Calculated properties

Crystal, Symmetry, Method, Result
Ca2IrO4, "I4/mmm, #139", BLYP, electronic DOS in a window of about ±0.2 eV centered on the Fermi energy 0.512 states/eV per atom
Fe2Ga, "P-3m1, #164", r²SCAN, bulk modulus B0 159 GPa